* BaSrTi2O6 (BST 50/50) [Amm2], -0.5% uniaxial deformation along [100]: PBEsol d_max from Ba to its first coordination shell 2.869 angstrom
* BaCl2 [Pnma], -2.4% biaxial strain in the (001) plane: PBEsol d_max from Ba to its first coordination shell 3.439 angstrom, relative change in the (001) interplanar spacing 2.095 %